DFT results

| Compound | Space group | Case | Theory | Result |
|---|---|---|---|---|
| cubic BaF2 | Fm-3m | electrons | HSE06 + spin-orbit coupling | Seebeck coefficient at 600 K (doping 1e+18 per cm³) -494 μV/K; Seebeck coefficient at 600 K (doping 1e+19 per cm³) -298 μV/K; Seebeck coefficient at 600 K (doping 1e+20 per cm³) -125 μV/K; Seebeck coefficient at 600 K (doping 1e+21 per cm³) -79 μV/K |
| MgScO(BO3) | Pmc21 | - | DFT-HSE06 | electronic permittivity 3.15; refractive index 1.77; birefringence 0.061; reflectance below the gap 0.078; electronic polarisability 7.14 Å³ per formula unit |
| SrTiSi2O7 | Cmcm | at 300 K | DFT-r2SCAN | frequency below which heat is carried (50%) 87 cm-1; frequency below which heat is carried (90%) 395 cm-1 |
| Ba3WO6 | R-3 | - | DFT-r2SCAN | strongest infrared line 317 cm-1; strongest infrared line's intensity 3730 km/mol; total infrared intensity 10386 km/mol; highest polar longitudinal frequency 642 cm-1 |